First-principles data

r2SCAN on a learned potential's geometries run on additional H atom in a-Pd₇₈Cu₆Si₁₆, mean over cells (remark: a learned potential made the glass) finished: mean hop length along the easiest endless path = 1.4 Å
r2SCAN on a learned potential's geometries run on an extra H atom in amorphous TiSi, mean over cells (remark: a learned potential made the glass) finished: mean hop length along the easiest endless path = 1.5 Å
r2SCAN on a learned potential's geometries run on additional H atom in a-Ir₄₅Ta₅₅, mean over cells (remark: a learned potential made the glass) finished: mean hop length along the easiest endless path = 1.3 Å
r2SCAN on a learned potential's geometries run on additional F atom in a-Ti₃₅Si₂₂N₄₃, mean over cells (remark: a learned potential made the glass) finished: mean hop length along the easiest endless path = 1.8 Å
r2SCAN on a learned potential's geometries run on additional N atom in a-Ta₂N, mean over cells (remark: exchange with the host's own atoms wasn't searched, and may be easier; a learned potential made the glass) finished: mean hop length along the easiest endless path = 1.6 Å
r2SCAN on a learned potential's geometries run on additional C atom in a-W₂N, mean over cells (remark: a learned potential made the glass) finished: mean hop length along the easiest endless path = 1.3 Å
r2SCAN on a learned potential's geometries run on an extra O atom in amorphous Ta50N32O18, mean over cells (remark: the chain of hops may not join up in DFT; exchange with the host's own atoms wasn't searched, and may be easier; a learned potential made the glass) finished: mean hop length along the easiest endless path = 1.4 Å
r2SCAN on a learned potential's geometries run on additional O atom in a-Ti₃₇Al₂₇C₃₆, mean over cells (remark: a learned potential made the glass) finished: mean hop length along the easiest endless path = 1.2 Å
r2SCAN on a learned potential's geometries run on additional C atom in a-Ta₃₆Si₁₄N₅₀, mean over cells (remark: a learned potential made the glass) finished: mean hop length along the easiest endless path = 1.2 Å
r2SCAN on a learned potential's geometries run on additional O atom in a-W₃₆Si₁₄N₅₀, mean over cells (remark: a learned potential made the glass) finished: mean hop length along the easiest endless path = 1.6 Å